First-principles data

compound  functional  remark  adsorption energy from the free atom (negative if bound) [eV]
single F adatom on a bare wurtzite ZnO (10$\bar{1}$0) slab  r²SCAN+rVV10  not checked against measurements; may depend on the cell and k-mesh  -2.857